Calculated properties

At the r2SCAN+rVV10 level, AgMg(110) deposited on polar orthorhombic hafnia-structured ZrO2(210) shows a spacing of 1.65 Å.
According to r2SCAN+rVV10 with HSE06 band edges, a Ta2Se3(10-1) contact to NaH(100) (remark: this method failed a lab check: a barrier's change between two metals on one substrate) has an electron barrier of 2.59 eV and a hole barrier of 2.31 eV.